Computed values

Crystal  Functional  Newly formed Al–P bond distance in product 1 [Å]  Al-P Mayer BO (bond formed, product 1)  Hirshfeld charge of Al in the first product [e]  d(H–C) of the new bond in the second product [Å]  H–C Mayer bond order in the second product (new bond)
Al(C2H5)3 + PH3 → Al(C2H5)2(PH2) + C2H6 (gas-phase protonolysis)  ωB97X-D3(BJ)  2.32  1.07  0.51  1.10  0.98